First-principles data

compound, space group, theory, remark, density [g/cc]
AgVF₆, No. 12, DFT-r2SCAN, -, 3.93
Sr₂H₃B₅O₁₁, No. 5, DFT-r2SCAN, -, 3.27
SrY4Si3O13, P63, DFT-r2SCAN, -, 4.66
Sr₂CrWO₆, No. 139, r2SCAN+U, -, 6.92
Zr₃Pd₂, No. 127, DFT-r2SCAN, elastically unstable, 8.16
Ba₂CeWO₆, No. 2, r2SCAN+U, -, 7.28
Ba₃Zn₂In₂Sn₄, No. 164, DFT-r2SCAN, -, 5.79
RbFeMo₂O₈, No. 164, r2SCAN+U, -, 3.63
BaLaAlS₄, No. 11, r2SCAN+rVV10, elastically unstable, 3.99
Sr₂Pt₄InSb₃, No. 115, DFT-r2SCAN, -, 10.3
NdCuOTe, P4/nmm, DFT-r2SCAN, -, 7.35
Ti3Ni2, Pmmm, DFT-r2SCAN, -, 6.15